We ran HSE06 on the (010) surface of MgCd4SeTe4 (Cm) (4.5 Å film) and found that its electron affinity (EA) is 3.18 eV. When an AgCdAlTe₃(010) slab (Cm) (6.6 Å slab) is calculated with r2SCAN, the electron affinity (EA) is 4.07 eV. We ran vdW-DF-cx on a Sn₂Ge₃Te₅(010) slab (Cm) (8.5 Å slab) and found that its electron affinity (EA) is 3.94 eV. When a K₂CaBr₄(100) slab (C2/m) (6.1 Å slab) is calculated with N12-SX, the electron affinity (EA) is 1.45 eV. We ran LDA on a hexagonal lanthanum oxide(101̄1) slab (11.8 Å slab) and found that its electron affinity (EA) is 1.43 eV. When La2O3 (P-3m1) is measured, the electron affinity is 1.9 eV. When a SrZnSb₂(100) slab (I4/mmm) (8.7 Å slab) is calculated with HISS, the electron affinity (EA) is 3.70 eV. When a PdCrO₄(110) slab (I4₁md) (4.5 Å slab) is calculated with r2SCAN+rVV10, the electron affinity (EA) is 6.13 eV. When the (10-10) surface of Cs2LaAgI6 (P-3m1) (7.2 Å film) is calculated with HSE06, the electron affinity (EA) is 2.08 eV.